Simulation summary

Q: What does PBEsol+DMFT give for tetragonal MoWGe₂Si₂ in P4/mmm?
A: The largest screened d-shell local moment in the paramagnetic phase is 0.000 Bohr magnetons, the highest instantaneous on-site magnetic moment of the d electrons is 1.698 Bohr magnetons and the m*/m_band is 1.033.